Simulation summary

amorphous InGaZnO₄ with an amorphous Al₂O₃ overlayer, O atom (bonded to 3 Ga at 1.87 to 1.95 Å; 3.5 Å from the defect's centre; 3.9 Å into the amorphous InGaZnO4 from the interface) at N on O's site with added H (charge 0; 0.7 Å into the amorphous InGaZnO4 from the interface) in a stack
functional: HSE06 ΔSCF
remark: atoms' shifts narrowly missed their lab check; one small model of the interface; includes a wider rearrangement of the stack
core-level O 1s binding-energy shift (relative to the mean line inside the amorphous InGaZnO4 without the defect): 0.51 eV

a-In–Ga–Zn–O with cation ratio In:Ga:Zn = 2:1:3, O atom (neighbours Ga at 1.85 Å (which has 3 O), Zn at 2.01 Å (4 O), In at 2.33 Å (5 O), In at 2.46 Å (6 O); 2.61 Å from the defect) at an O vacancy holding one H (charge -1; as H on metal; the missing O was bonded to 1 Ga and 3 Zn; nearest metals Ga at 1.8 Å, Zn at 1.9 Å, Zn at 2.5 Å, Zn at 2.9 Å and Zn at 3.3 Å)
functional: LAK ΔSCF on r²SCAN geometries
remark: not checked against measurements; a learned potential made the glass; it may ionize in a larger cell; metals trap two of the electrons, and in HSE06 such forms are almost never as stable as charge +1; without the cell's charged background, about 0.2 eV higher per unit of positive charge
core-level O 1s binding-energy shift (relative to its element's mean in the defect-free film): 0.26 eV